Simulation summary

crystal	space group	theory	result
KPaS3	#148	HSE06	calculated Eg^dir 2.93 eV; calculated electronic band gap Eg with SOC included 2.74 eV; calculated lowest direct energy gap with spin–orbit effects 2.74 eV
Y2Ru3	Cmce	r²SCAN	wavelength of the dip in reflectivity 580 nm; dip reflectance 55 %
Zn9Mn3(PO4)8	P-1	r2SCAN+U	number of 2p electrons per oxygen atom in filled states 5.2; VBM-referenced center of mass of the occupied O 2p partial DOS -4.19 eV
BaNiPdSb2	#119	r²SCAN	mean Bader atomic volume of barium 26.4 Å3; mean Bader atomic volume of nickel 16.7 Å3; mean Bader atomic volume of palladium 21.4 Å3; mean Bader atomic volume of antimony 27.8 Å3